DFT results

BaNi2Cu3 (#191); r2SCAN; volume 16 Å³ per atom
La4SnBi2(001) surface (#122); r2SCAN+rVV10; E_surf 0.9 J m⁻²
inverse perovskite Er3InN(110) surface; PBEsol; workfunction 2.7 eV
Ba2ThS4(101) surface (#55); r2SCAN+rVV10; E_surf 0.7 J m⁻²
murdochite-type Ni6MnO8; HSE06 (remark: without scattering by spins); a-axis lattice thermal conductivity at 300 K (BTE, HSE06) 14.75 W/m-K; lattice thermal conductivity along the b axis at 300 K from the Boltzmann transport equation with HSE06 14.75 W/m-K; lattice thermal cond. κ_latt ∥ c (T = 300 K, HSE06, Boltzmann eq.) 14.75 W/m-K; κL,avg (300 K, isotopically pure, BTE, HSE06) 15.00 W/m-K; maximum directional lattice thermal conductivity κ_lat at T = 300 K (BTE with HSE06 force constants) 14.75 W/m-K
SrAgTeF (#129); r2SCAN's bands fitted to HSE06's (with spin-orbit coupling); Eg used (HSE06+SOC) 1.98 eV
Li4Ag4Cd3 (#71); Meep, on r2SCAN; polarization extinction ratio (PER) of the wire grid at 193 nm 1.7 dB; wire-grid polarizer transmittance at 193 nm 15 %
Hf4C3O (#65); r2SCAN; calculated density 12.94 g/cm3; signed distance to the hull of all other phases (positive above) 25 meV atom⁻¹; E_coh 7.98 eV/atom; D(EF) 0.20 per eV per atom
BiO(PO4) (#19); HSE06; calculated direct band gap 2.42 eV
NbSbO5 (#9); r2SCAN; enthalpy of formation -2.0 eV/atom
CaV4O6 (#15), temperature: 300; HSE06; fractional four-phonon scattering rate Γ4/Γ_tot of heat-carrying phonons at 300 K from the HSE06 Boltzmann transport equation (BTE) 5.5 %; phonon mean free path at 50% cumulative lattice thermal conductivity at 300 K (BTE, HSE06) 19.3 nm
Cd2SiO4 (#74); r2SCAN; volume 12 Å³ per atom
Mg2CdZnS4 (#121); r2SCAN; calculated density 3.28 g/cm3; signed distance to the hull of all other phases (positive above) 22 meV atom⁻¹; E_coh 3.49 eV/atom
hexagonal TaB2; Eliashberg theory (on r2SCAN's linear response, with PBEsol's spin-orbit correction); r2SCAN electronic specific heat coefficient γ, including any spin-orbit correction 4.65 mJ/(mol K²); anisotropic Eliashberg Tc (r2SCAN, with any spin-orbit correction) 15.6 K; electron-phonon coupling strength 1.14; superconducting critical temperature Tc from the isotropic Eliashberg equations 15.0 K; relative spread of the superconducting gap over the Fermi surface (r2SCAN, with any SOC correction) 43 %; clean-limit London penetration depth (r2SCAN, with any spin-orbit correction) 32 nm
SrP (#189); an optimally tuned hybrid (PBE-based, with a spin-orbit correction); offset of the lowest direct gap above the band gap, calculated with the optimally tuned hybrid 0.76 eV
La3Mg2Ga9 (#71); r2SCAN; volume 21 Å³ per atom
ZnTe (#216); r2SCAN; κL along the highest-κ direction at 300 K (r2SCAN, BTE) 19.12 W/m-K
Hf4AlP(112) surface (#97); r2SCAN; workfunction 3.7 eV
Fe2Ni7(2-1-12) surface (#162); r2SCAN; E_surf 2.4 J m⁻²
MgAl10O16(20-1) surface (#8); r2SCAN; E_surf 1.5 J m⁻²
ScTaN2 (#194); G0W0 from r2SCAN; hot-electron lifetime at 2 eV (G0W0) 14.6 fs; G0W0 electron inelastic mean free path at 2 eV 6.0 nm; G0W0 electron inelastic mean free path at 5 eV 1.1 nm; G0W0 quasiparticle lifetime of holes 2 eV below the Fermi level 18.3 fs; inelastic scattering length of holes at 2 eV in the G0W0 approximation 8.6 nm
GaCrSe3 (#62); r2SCAN+rVV10; calculated density 5.06 g/cm3; signed distance to the hull of all other phases (positive above) -18 meV atom⁻¹; E_coh 3.75 eV/atom
Ba2BiSb2 (#71), gap: HSE06, wavelength: 365, period: 100, width: 30, height: 300; r2SCAN+rVV10, with independent particles; refractive index n of the film at 365 nm 2.36; extinction coefficient k of the film at 365 nm 2.38
Sc3AlO6 (#148); HSE06 with independent particles, at long wavelengths; long-wavelength birefringence in the independent-particle approximation with HSE06 bands 0.007; zero-frequency refractive index n(0) from HSE06 bands in the IPA 1.89
Hg4BeSe5 (#82); r2SCANh; calculated direct band gap 0.60 eV; bandgap calculated with spin–orbit coupling (SOC) 0.49 eV; calculated density 7.65 g/cm3; signed distance to the hull of all other phases (positive above) 20 meV atom⁻¹
β-HfMo2O8 (C2/c); Boltzmann equation in r2SCAN+rVV10; r2SCAN BTE coherent share of κ_lat at 300 K 15.93 %; ratio of largest to smallest principal lattice thermal conductivity at 300 K from the phonon Boltzmann equation at the r²SCAN level 1.56; minimum principal component of κph(300 K) from the BTE at the r²SCAN level 2.02 W/m-K; r2SCAN Boltzmann-equation mean phonon linewidth relative to frequency at 300 K 2.51 %; average lattice thermal conductivity at 300 K (r2SCAN+rVV10) 2.55 W/m-K
kotulskite (PdTe) (#194); Ziman's formula (on r2SCAN's electron-phonon coupling, with PBEsol's spin-orbit correction); r2SCAN phonon-limited temperature coefficient of resistivity α at 300 K with any correction for spin-orbit coupling 0.343 % per K
MgSbF5 (#14); Boltzmann equation in r2SCAN; r2SCAN BTE coherent share of κ_lat at 300 K 35.65 %; ratio of largest to smallest principal lattice thermal conductivity at 300 K from the phonon Boltzmann equation at the r²SCAN level 1.47; minimum principal component of κph(300 K) from the BTE at the r²SCAN level 1.52 W/m-K; r2SCAN Boltzmann-equation mean phonon linewidth relative to frequency at 300 K 4.68 %; Tr(κL)/3 (r2SCAN, T = 300 K) 1.87 W/m-K
Na3Cd2Cl7 (Cmc21); r2SCAN; calculated density 3.13 g/cm3; signed distance to the hull of all other phases (positive above) 21 meV atom⁻¹; E_coh 2.93 eV/atom
Ru4Rh5(211) surface (#139); r2SCAN; workfunction 4.6 eV
MnFe2B4 (Immm), (112) surface; r2SCAN; workfunction 5.0 eV
Ca2(O2)3 (C2/m); r2SCAN+U+rVV10; calculated direct band gap 0.63 eV